| Compound | Symmetry | Case | Method | Ionization potential [eV] |
|---|---|---|---|---|
| (010)-oriented ordered Sc0.8In0.2N surface | Immm | film thickness 4.5 Å | GGA-PBEsol | 3.90 |
| SnSSe | P3m1 | 2D sheet, 2-layer stack | PBE+D3 | 6.31 |